Computed values

Within PBE0-D3(BJ)//ωB97X-D3(BJ), the H-loss channel forming HfH2⁻ in DEA to gaseous HfH3 (remark: not checked against measurements) is found to have a thermochemical threshold at 0 K of 2.53 eV.
electron-impact cracking of CH2FCF3 gas to CH2FCF2⁺ + F + 2e⁻ (parent molecule: 1,1,1,2-tetrafluoroethane) was studied in ωB97M-V//ωB97X-D3(BJ), where its thermochemical threshold at 0 K equals 13.59 eV.
Within RPBE//r²SCAN+rVV10, the reaction Hf* + 4 F* + 4 CH4(g) → Hf(CH3)4(g) + 4 HF(g) at the added Hf atom (originally bonded to 6 F) on HfF4(100) surface with one added formula unit of HfF4 (1.52 nm² cell) (remark: r2SCAN+rVV10 missed its lab check on which materials etch) is found to have a total reaction energy per atom removed of 9.44 eV.
Within r²SCAN, an O atom (bonded to 1 In and 3 Zn; 2.98 Å from the defect) at an O vacancy (charge +2; the missing O was bonded to 4 Zn; nearest metals Zn at 2.0 Å, Zn at 2.1 Å, Zn at 2.2 Å, Zn at 2.8 Å and Zn at 3.3 Å) in amorphous In-Ga-Zn oxide (In:Ga:Zn = 1:1:4) (remark: not checked against measurements; a learned potential made the glass; without the cell's charged background, about 0.2 eV higher per unit of positive charge; with the core hole its sign may differ) is found to have an O 1s XPS binding energy shift (initial-state approximation) referenced to the mean of all O sites in the defect-free film of 0.36 eV and an initial-state oxygen 1s core-electron binding energy minus that of the same atom without the defect of -0.20 eV.
The etch step (*O)Si(OH)3 + H2O(g) + H2O(g) → *OH + H2O(g) + Si(OH)4(g) (H2O breaking the last Si-O back bond, with a second H2O as the proton's relay; once the site has reacted with 1 H2O) on α-quartz SiO2(0001) slab at a geminal hydroxyl coverage of 9.7 OH/nm² (1.44 nm² cell) was studied in r²SCAN+rVV10 (remark: not checked against measurements; a better way to the gas may need less), where its E(both gaseous products desorbed) − E(both adsorbed) equals 2.31 eV.
An aluminum self-interstitial (Al_i) in trigonal Al3Ni2 (P-3m1, no. 164) was studied in r²SCAN, where its relaxation volume in a 180-site supercell equals 7.2 Å3, its nearest defect atom–Al distance equals 2.58 Å and its Bader charge of the Al defect atom equals 0.85 e.
Within HSE06-D3(BJ) on r²SCAN+rVV10 geometries, the polar Ab Bc configuration of parallel bilayer BN (at +2% biaxial strain, sites lettered from the bottom, anions in capitals) (remark: not checked against measurements) is found to have an electrostatic potential difference (vacuum above minus vacuum below) of 121.0 mV.
Ni(CO) adsorbed on Ni/Si-terminated NiSi(111) precovered with 13.0 Si per nm² (1.16 nm² cell) was studied in rev-vdW-DF2, where its shortest interfacial Ni–Si bond, adsorbate Ni to surface Si equals 2.34 Å, its shortest Ni(adsorbate)–Ni(surface) bond length equals 2.66 Å, its internal Ni-C bond length of the adsorbate equals 1.78 Å and its internal C-O bond length of the adsorbate equals 1.15 Å.
The reaction Ru(dmbd)(CO)3 → Ru(dmbd)(CO)2* + CO* (Ru(dmbd)(CO)3 = tricarbonyl(2,3-dimethylbutadiene)ruthenium) at a full inhibitor layer of 3-hexyne (bound by hexyne → C6H9* + ½ H2; 2.8 per nm²) on bare TiN(100) (1.78 nm² cell, gas at 10 Pa) was studied in transition-state theory on r²SCAN+rVV10 (remark: not checked against measurements; an unconfirmed saddle; its electronic state is in doubt; with estimated vibrations), where its Arrhenius parameter E_a for the rate constant from the adsorbed state at 250 °C equals 2.18 eV, its base-10 logarithm of the Arrhenius A factor for reaction from the adsorbed precursor state in s⁻¹ at 250 °C equals 13.1, its log10[k(250 °C)/s⁻¹] for the adsorbed precursor state reacting equals -7.9, its log k_b (base 10, backward reaction, s⁻¹) at 250 °C equals 5.3 and its log₁₀ of the forward reaction rate per surface site (s⁻¹) at 250 °C, back reaction ignored equals -17.1.
a single Ru adatom at an A step (with a square microfacet), with Sn in every third site of its edge, of Ru(0001) was studied in RPBE (remark: the same calculation in r2SCAN+rVV10 missed its lab check on metal adatoms; the adatom is metastable, as it's lower once it enters or rearranges the surface; functionals disagree on its spin; the added element's arrangement is assumed), where its E_ads at the step foot (vs. free atom, negative = bound) equals -5.668 eV.
The band of the twist of SiH2 bonded to two Si (mixed with the motion of the slab's own bonds; one mode per cell) at the reacting site before the step SiH2* → Si* + H2(g) (bridging the two atoms of one dimer (Si and Si)) on otherwise unpassivated Si(001)-2×1 surface (2.4 nm² cell) was studied in r²SCAN+rVV10, where its harmonic vibrational wavenumber ν̃ equals 554 cm⁻¹ and its ν̃_harm with H replaced by ²H equals 436 cm⁻¹.
dissociative electron attachment to gas-phase B(SH)2 forming SH⁻ and B(SH) was studied in CCSD(T)//ωB97X-D3(BJ) (remark: not checked against measurements), where its thermochemical threshold at 0 K equals 1.03 eV.
An O atom (bonded to 3 In and 1 Zn; 3.22 Å from the defect) at interstitial H (charge -1; as H on metal; nearest metals Zn at 1.7 Å, In at 1.8 Å, Ga at 2.5 Å, Zn at 3.3 Å and Zn at 3.3 Å) in InGaZnO4 quenched into the amorphous state at 270 K ps⁻¹ was studied in r²SCAN (remark: not checked against measurements; a learned potential made the glass; usually not the lowest form at this charge; without the cell's charged background, about 0.2 eV higher per unit of positive charge; with the core hole its sign may differ), where its O 1s XPS binding energy shift (initial-state approximation) referenced to the mean of all O sites in the defect-free film equals -0.14 eV and its initial-state oxygen 1s core-electron binding energy minus that of the same atom without the defect equals 0.17 eV.
A tungsten-for-hafnium substitution (W_Hf) in baddeleyite-type hafnium oxide (charge 0, spin 1, about C1 symmetry, nucleus: O with 1 W at 2.14 Å and 3 Hf at 2.16 to 2.24 Å, 2.14 Å from the atom with the most spin) was studied in HSE06, where its oxygen-17 hyperfine interaction tensor eigenvalue closest to zero equals 0.85 MHz, its intermediate-magnitude principal value of the ¹⁷O hyperfine tensor equals -3.44 MHz, its ¹⁷O A-tensor eigenvalue of largest magnitude equals 5.20 MHz and its core contribution to the ¹⁷O Fermi contact term equals 1.51 MHz.
The reaction Zr(NMe2)4 → Zr(NMe2)3* + NMe2* (Zr(NMe2)4 = tetrakis(dimethylamido)zirconium) at a full inhibitor layer of bis(dimethylamino)dimethylsilane (bound by SiMe2(NMe2)2 + H* → SiC4H12N* + C2H7N; 2.3 per nm²) on hydroxylated monoclinic ZrO2(-111), with 4.5 bridging OH per nm² (1.33 nm² cell, gas at 10 Pa) was studied in transition-state theory on rev-vdW-DF2//r²SCAN+rVV10 (remark: not checked against measurements; from a constrained structure, not a true saddle; the reference layer relaxed to a lower form; with estimated vibrations), where its log10[k(250 °C)/s⁻¹] for the adsorbed precursor state reacting equals -47.8.
An O atom (bonded to 2 In and 1 Ga; 3.36 Å from the defect) at interstitial H (charge -1; as a hydroxyl; nearest metals Ga at 2.4 Å, In at 2.6 Å, In at 2.7 Å, Zn at 3.3 Å and In at 3.6 Å) in amorphous In-Ga-Zn oxide (In:Ga:Zn = 3:1:2) was studied in LAK on r²SCAN geometries (remark: such values missed their lab check; a learned potential made the glass; it may ionize in a larger cell; metals trap two of the electrons, and in HSE06 such forms are almost never as stable as charge +1), where its ¹⁷O QCC (C_Q) equals -4.29 MHz.